DFT results

Within PBEsol, ZnCdTe2 (space group P-4m2) (at 3 GPa) is found to have a cell volume per atom of 29.9 A^3/atom.
CsMn₂P₂ (space group I4/mmm) was studied in PBEsol, where its magnetic moment per atom equals 0.70 μ_B/atom.
CoNi₅O₆ (space group P3̄m1) was studied in PET-OMat-S (machine-learned potential), where its lowest Γ-point phonon frequency excluding acoustic modes (imaginary reported as negative) equals 82.11 cm-1.
Within HSE06, ScYN₂ (space group P3m1) is found to have a calculated minimum direct band gap of 3.071 eV.
MAX-phase Ti₂CGe (+1% uniaxial strain along [0001]) was studied in r2SCAN, where its mean strain normal to the load axis equals -0.257 %.
Within PBEsol, TiAl3-type NbGa₃ (at 5 GPa) is found to have a lowest Γ-point phonon frequency excluding acoustic modes (imaginary reported as negative) of 96.48 cm-1.
ScGaAl₂O₆ (space group Cm) was studied in rSCAN, where its cell volume per atom equals 10.6 A^3/atom.
Al2WMo (space group C2/m) was studied in r2SCAN, where its lattice constant a equals 5.434 Å, its length of lattice vector b equals 8.537 Å, its cell length c equals 2.717 Å, its crystal density equals 9.144 g/cm3, its mean NN distance equals 2.690 Å and its β (conventional cell) equals 105.9 deg.
As measured, unstrained WO3 (P21/c) has a smallest direct gap of 3.5 eV (direct optical gap, photoelectrochemical). WO3 (space group P4/nmm) (+1.6% biaxial strain in the (001) plane) was studied in GW (G0W0 from PBE), where its calculated minimum direct band gap equals 1.049 eV.
Within MACE-MPA-0 (machine-learned potential), TaSbO₅ (space group P2/m) (+0.8% biaxial strain in the (001) plane) is found to have an energy relative to the unstrained structure of 2.200 meV/atom and an average in-plane stress (σxx + σyy)/2 (tensile > 0) of 3.058 GPa.
Pb₃Si₅ (space group Pmm2) (+0.5% uniaxial strain along [100]) was studied in MACE-MPA-0 (machine-learned potential), where its cell volume per atom equals 27.5 A^3/atom.
Within rev-vdW-DF2, WPtSe4 (space group P-3m1) is found to have a calculated VBM–CBM gap of 0.00 eV.